reaction MoCp(CO)2(NO)* → Mo(CO)2(NO)* + (Cp)* on Mo(321) precovered with 10.8 O per nm², simulation cell of 1.67 nm² in the surface plane by RPBE//rev-vdW-DF2 (remark: the surface itself rearranges; the layer rearranges into a higher form than its reference, and a lower one may exist; only an estimate, as no saddle converged) => activation barrier relative to the adsorbed reactant 2.17 eV, apparent activation energy relative to the gas-phase reactant 2.18 eV
solid Pb(C9H10NS2)2 (C9H10NS2 has SMILES CN(Cc1ccccc1)C(=S)[S-]), molecular crystal, space group P2/c, 2 formula units per primitive cell by r2SCAN-D4//rev-vdW-DF2 (remark: the same calculation in rev-vdW-DF2 missed its lab check on differences between like compounds) => enthalpy of sublimation at 298 K 191.7 kJ/mol
clean GaAs(111)A-(2×2) surface, reaction AsH3(g) → AsH2* + H* (dissociative adsorption; AsH2 goes to the Ga atom and H to the As atom) at two bonded surface atoms (bare Ga and bare As), 1.66 nm² slab cell by ωB97M-V//r2SCAN+rVV10 (remark: not checked against measurements) => adsorption energy prior to reaction, negative for binding -0.40 eV, reaction energy relative to the separated reactants -0.47 eV
monoclinic zirconium dioxide, substitutional vanadium impurity at the zirconium site, charge +2, spin 1/2, about C1 symmetry, nucleus: Zr with 7 O at 2.03 to 2.23 Å, 2.22 Å from the atom with the most spin by r2SCAN on HSE06 geometries (remark: a lower, rearranged state exists) => site spin magnetisation (Voronoi-cell integration) -0.011 electrons
amorphous In-Ga-Zn-O (In:Ga:Zn = 3:1:1), O atom (bonded to 3 In and 1 Zn at 2.09 to 2.30 Å), pristine structure from quench run 7 by HSE06 on r2SCAN geometries (remark: such values missed their lab check; a learned potential made the glass) => ¹⁷O quadrupole coupling constant (C_Q) -2.42 MHz
hydroxylated monoclinic-phase HfO2 (-111), OH site density 2.3 per nm² terminal plus 2.3 per nm² bridging, reaction Ni(CO)4 → Ni(CO)3* + CO (neutral ligand's displacement), 1.31 nm² slab cell by HSE06-D3(BJ)//r2SCAN+rVV10 (remark: not checked against measurements) => activation barrier relative to the adsorbed state 1.09 eV, E_TS relative to separated reactants 0.30 eV, reverse activation energy from the adsorbed products 0.66 eV, overall reaction barrier, maximum energy rise from any state to a subsequent state, including product desorption 1.09 eV
β-gallium(III) oxide, substitutional hafnium impurity at the gallium site neighboring a native oxygen interstitial, charge +1, on the Ga site with 6 O at 1.94 to 2.07 Å and the O site with 3 Ga at 1.84 to 1.94 Å, atom: Hf with 7 O at 2.03 to 2.18 Å, part of the defect by PBEsol ΔSCF on r2SCAN geometries (remark: such values missed their lab check, which had only other elements; the frozen core may make Hf's shifts 10 to 20% too large) => Hf 4f core-level binding energy shift relative to substitutional Hf on the Ga site in charge state +1 -0.07 eV
structurally reorganized variant of NH2- and NH-bearing amorphous Si3N4, one impact of a neutral 50 eV Ar atom, at 55° polar incidence onto a 0 K slab, trajectory passing 1.34 Å from H 2.4 Å below the top and 1.36 Å from N 3.0 Å below the top by RPBE molecular dynamics (remark: not checked against measurements; one trajectory, not a mean; a learned potential made the glass) => number of the slab's original bonds that stay broken between surviving atoms after relaxing 1, count of newly formed bonds among the remaining slab atoms after relaxation 1
gaseous TiPh(OMe)3, name: trimethoxo(phenyl)titanium by ωB97X-D3(BJ) => center-to-ligand Ti-C separation 2.079 Å, center-to-ligand Ti-O separation 1.782 Å, narrowest C–Ti–O angle 105 degrees, max. bond angle C-Ti-O 106 degrees, smallest angle between two Ti–O bonds at the same Ti atom 112 degrees, max. bond angle O-Ti-O 114 degrees
NbC [Fm-3m], B migration by the interstitial mechanism, at the highest saddle for diffusion in three dimensions, B next to 2 C by r²SCAN => nearest B–C separation 1.48 Å, distance between the B atom and the closest C site of the perfect lattice 1.59 Å, B hop length 1.95 Å
Ca- and Ta-codoped o-HfO2 (Pca2₁), Ca at 3.12% and Ta at 6.25% of the cation sublattice, cell and ions relaxed to zero stress, single Hf29Ta2CaO64 SQS cell, single-domain state, 1 along the long axis, 3 along P measured from the fluorite phase by HSE06 (remark: not checked against measurements) => elastic stiffness constant C44 97 GPa, elastic stiffness constant C55 89 GPa, elastic stiffness constant C66 132 GPa
reaction CH3CH2I* → C2H5* + I* on Ru(0001) precovered with 1.3 hfac per nm², 1.59 nm² cell, hfac: hexafluoroacetylacetonate by r2SCAN+rVV10//rev-vdW-DF2 (remark: the same calculation in rev-vdW-DF2 missed its lab check on clean surfaces' barriers; the clean surface's cell may differ in width; further bonds break past the saddle) => ΔΔE_TS (covered − clean, each vs. gas phase) -0.10 eV
Al0.67Sc0.33N:Mg,Si (4.17 and 4.17 cat%, respectively), layered hexagonal structure with the layers fixed flat, fully relaxed Al28Sc16Si2Mg2N48 supercell, one special quasi-random structure by GGA-PBEsol (remark: not checked against measurements) => cell length a 3.444 Å, c lattice parameter 4.256 Å
otherwise H-passivated Si(001)-(2×1) surface, band of the twist of GeH2 bonded to two Ge (one mode per cell) at the reacting site after the step Ge2H6(g) → Ge2H5* + H* (at the two atoms of one dimer (bare Ge and bare Ge)), lateral cell size 2.4 nm² by GGA-PBEsol (remark: not checked against measurements; the product may have lower forms) => IR band intensity per simulation cell (electric field along the surface normal) 4.0 km/mol
amorphous In-Ga-Zn-O (In:Ga:Zn = 2:1:3), O atom (bonded to 4 In at 2.14 to 2.30 Å), pristine structure from quench run 4 by HSE06 on r2SCAN geometries (remark: such values missed their lab check; a learned potential made the glass) => ¹⁷O quadrupole coupling constant (C_Q) 2.38 MHz
4H-silicon carbide, substitutional beryllium impurity at the silicon site neighboring a substitutional chlorine impurity at the carbon site, 4H polytype, charge +1, on the C site with 4 Si at 1.89 Å and the Si site with 4 C at 1.89 to 1.90 Å, atom: Cl with 1 Be at 2.25 Å and 3 Si at 2.25 to 2.30 Å, part of the defect by PBEsol ΔSCF on r2SCAN geometries (remark: such values missed their lab check, which had only other elements) => Cl 2p core-level binding energy shift relative to substitutional Cl on the C site in charge state +3 -1.00 eV
Cl loss from adsorbed Al(CH3)2Cl to give Al(CH3)2* and Cl* on the Al/Rh termination of RhAl(110) after preadsorption of 7.9 CH3/nm², simulation cell of 1.01 nm² in the surface plane by harmonic transition-state theory on RPBE//rev-vdW-DF2 (remark: the saddle has no imaginary mode on a rigid slab; the layer rearranges into a higher form than its reference, and a lower one may exist; may be too fast, as any rise to the separated fragments isn't counted) => log10 of the reactive sticking coefficient at 300 °C, neglecting site blocking by the layer -40.4
unsupported (100) nanosheet comprising 6 cationic layers of orthorhombic Pca21-HfO2, polarization axis c, 1×2 in-plane supercell, no surface passivation, 2 Hf replaced by Lu plus 1 O vacancy per 51 Å², substitution in the cation layer nearest the surface by PBEsol on r2SCAN+rVV10 geometries (remark: not checked against measurements; the doped film is only metastable) => lutetium dissolution energy (bixbyite Lu2O3 in, monoclinic HfO2 out) 0.149 eV per Lu, dopant-induced shift in the vacuum-level step ΔE_vac (dopant side minus far side) -0.69 eV
interstitial O in amorphous Ga-Zn oxide (Ga:Zn = 1:5), at a site where it rests at charge 0 as a peroxide ion, with O bonded to Zn at 2.02 Å, Zn at 2.03 Å, Zn at 2.10 Å, and O bonded to Zn at 1.96 Å, Zn at 2.16 Å, Fermi level at the conduction band minimum, against ½O2 by DD-PBE0 (remark: a learned potential made the glass; not checked against measurements, and a related check on crystals missed; a single hole may be bound too weakly; one site in one model; includes a lasting rearrangement of the glass) => formation energy of the defect in the -1 charge state -0.19 eV
loss of one I atom from adsorbed SiHI2 to the Co/Si-terminated CoSi2(110) surface, leaving SiHI* and I* by RPBE//rev-vdW-DF2 => activation barrier relative to the adsorbed reactant 0.12 eV
perovskite CaTiO3 with 1 Mg and 2 Nb both substituting for Ti per 8 formula units, stress-free P1 cell, most stable ordering found, pseudocubic frame with a ≤ b ≤ c by PBEsol on r2SCAN+rVV10 geometries (remark: not checked against measurements) => a-axis Born effective charge averaged over the Mg atoms 2.65 e, ⟨Z*_bb⟩ of Mg 2.65 e, mean Born effective charge Z*_cc of Mg 2.67 e, a-axis Born effective charge averaged over the Nb atoms 6.76 e, ⟨Z*_bb⟩ of Nb 6.82 e, mean Born effective charge Z*_cc of Nb 7.89 e
otherwise clean germanium (001)-(2×1) surface, reaction AsH* → As* + H* (decomposition of an adsorbed fragment; the group's H moves to a surface Ge atom that is two bonds from its site) bridging the two atoms of one dimer (Ge and Ge), 2.56 nm² slab cell by r2SCAN+rVV10 (remark: this method missed its lab check on barriers) => reaction barrier 1.05 eV, E_a,rev 0.56 eV
amorphous In-Ga-Zn-O (In:Ga:Zn = 4:2:3), O atom (bonded to 1 In and 3 Zn; 2.98 Å from the defect) at interstitial H (charge -1; as H on metal; nearest metals Zn at 1.6 Å, In at 2.0 Å, Zn at 2.7 Å, Zn at 2.8 Å and Zn at 3.1 Å) by r²SCAN (remark: not checked against measurements; a learned potential made the glass; usually not the lowest form at this charge; includes a lasting rearrangement of the glass; without the cell's charged background, about 0.2 eV higher per unit of positive charge; with the core hole its sign may differ) => initial-state oxygen 1s core-electron binding energy minus its mean value in the film without defects 0.19 eV, O 1s binding energy shift in the initial-state approximation, relative to the same atom without the defect 0.06 eV
alpha-aluminum oxide, substitutional technetium impurity at the aluminum site, spin-polarized, total moment 3 μB at charge state +1 and 2 μB at charge state 0 by DD-r2SCAN => mass-weighted structural difference ΔQ = (Σ m_i ΔR_i²)^½ between charge states +1 and 0 0.94 amu^½ Å, maximum displacement of any atom between the q = +1 and q = 0 geometries 0.08 Å